{"compound": "RuWMo2", "space_group": "#225", "method": "r2SCAN", "D(E) averaged from about 0.2 eV below to about 0.2 eV above EF [states/eV per atom]": 1.181, "average Fermi velocity [10⁵ m/s]": 4.240, "shear modulus (VRH average) [GPa]": 99.14, "Young's modulus (Voigt–Reuss–Hill average) [GPa]": 267.0, "elastic constant C11 [GPa]": 397.3, "elastic constant C12 [GPa]": 236.5}